Calculated properties

Ge5Te7 (C2/m) was studied in r²SCAN+rVV10, where its formation enthalpy equals 0.04 eV per atom. orthorhombic palladium diselenide was studied in r²SCAN, where its formation enthalpy equals -0.33 eV per atom. CuPdAsSe2 (Cmc2_1) was studied in r²SCANh, where its computed band gap equals 0.00 eV. Cs2BaP2O7 (R-3m) (no spin) was studied in r²SCAN, where its computed lowest direct bandgap equals 5.12 eV.